Simulation summary

r2SCAN run on RhNbGe (F-43m, no. 216) finished: isochoric specific heat at 298 K = 0.258 J/(g K)
r2SCAN run on NbSbO4 (Pna21, no. 33) finished: isochoric specific heat at 298 K = 0.417 J/(g K)
r2SCAN+rVV10 run on rock-salt NaI finished: isochoric specific heat at 298 K = 0.326 J/(g K)
r2SCAN run on GaBF4 (Pnma) finished: isochoric specific heat at 298 K = 0.700 J/(g K)